Computed values

| Crystal | Space group | System | Method | Result |
|---|---|---|---|---|
| orthorhombic Ni1 Si3 Zr2 | Fmmm, no. 69 | neutral Ni_{Si} (site 2 of 2), 24-atom host supercell | MS-PBEl | density of states within about 0.4 eV of the Fermi level 0.420 states/eV per atom |
| monoclinic Ca2 Pd6 Sb1 | C2/m, no. 12 | (110) surface, film thickness 9.7 Å | v2-sregTM | work function 3.4 eV |
| tetragonal Ge4 In1 La2 Pt3 | P-4m2, no. 115 | neutral La_{Pt} (4-fold site), 30-atom host supercell | r2SCAN+SOC | density of states within about 0.4 eV of the Fermi level 0.373 states/eV per atom |
| trigonal In1 Mg1 Y1 | P31m, no. 157 | Cd_{Mg}, 1 in every 9 substituted | PBEsol | substitution energy -0.1 eV |
| rhombohedral Ga3 N1 P2 | R3, no. 146 | - | PBEsol0 | calculated widest gap near the Fermi level 0.909 eV; calculated gap between filled and empty levels 0.909 eV |
| tetragonal Hf1 O6 Sc1 Ta1 | P42nm, no. 102 | (100) surface, film thickness 7.2 Å | r2SCAN+D3(BJ)-ATM | calculated band gap 3.9 eV |
| ScZrRuAg | P4mm | (110) surface, 9.0 Å film | HSEsol+SOC | work function 4.0 eV |
| orthorhombic Hg3 Se1 Te3 Zn1 | Pmm2, no. 25 | - | PET-MAD-S 1.6 (machine-learned potential) | shear modulus (Hill average) 14.74 GPa; Young's modulus (Hill average) 39.65 GPa; Poisson's ratio (Hill average) 0.345; longitudinal speed of sound in a polycrystal 2.925 km/s; transverse speed of sound in a polycrystal 1.423 km/s; elastic Debye temperature 149.6 K |